Computed values

Crystal  System  Theory  Remark  Oxygen-17 quadrupole coupling constant (QCC) [MHz]  Local spin population from Voronoi analysis [electrons]
α-quartz silicon dioxide  Ga substituting for Si paired with an interstitial H atom, charge -1, spin 1/2, about C1 symmetry, nucleus: O with 2 Si at 1.61 to 1.62 Å, 3.27 Å from the atom with the most spin  r2SCAN on HSE06 geometries  this charge is never the stable one  -5.14  0.023